Calculated properties

unpassivated (110) face of rutile-structured TiO₂, ordered monolayer of the carboxylic acid C3H6O2 (R-COOH → RCOO* + H*, R = ethyl, H* on a surface anion), packing density 5.23 molecules/nm², 2 per supercell | r²SCAN+rVV10 on rev-vdW-DF2 geometries (remark: not checked against measurements; sensitive to the slab's thickness; not every molecule is bonded to the surface; protons moved, so the layer isn't quite the equation's product) | reaction energy per molecule (from the uncoated surface and the gas, negative if favourable) -1.59 eV
amorphous oxide of Ga and Zn in the atomic ratio 1:2, Ga atom (bonded to 4 O; 2.60 Å from the defect) at an O vacancy (charge +2; the missing O was bonded to 2 Ga and 2 Zn; nearest metals Zn at 2.1 Å, Ga at 2.5 Å, Ga at 2.6 Å, Ga at 2.6 Å and Zn at 2.7 Å) | r2SCAN (remark: such values missed their lab check; a learned potential made the glass) | quadrupole coupling C_Q of ⁷¹Ga 12.2 MHz | field-gradient asymmetry η 0.44
bare amorphous Al2O3, etch step NF3(g) → 2 F (each on 1 Al) + NF (on 2 Al and 2 O), with the surface's Al-O formed, and Al-O parted (NF3 breaking its N-F bond), 1.11 nm² cell | RPBE//r²SCAN+rVV10 (remark: not checked against measurements; one patch of a glass that a learned potential made) | activation barrier (from the adsorbed state) 0.00 eV | transition-state energy (relative to the separated reactants) 0.02 eV | reverse barrier 3.27 eV
(Be, Ge) co-doped layered hexagonal GaN with 4.17% Be and 4.17% Ge on the cation sites, layers held flat, fully relaxed, single Ga₄₄Be₂Ge₂N₄₈ SQS | HSE06 on r²SCAN+rVV10 geometries (remark: not checked against measurements) | highest filled level relative to the wurtzite phase's (aligned at the anions) 0.45 eV | lowest empty level relative to the wurtzite phase's (aligned at the anions) -0.06 eV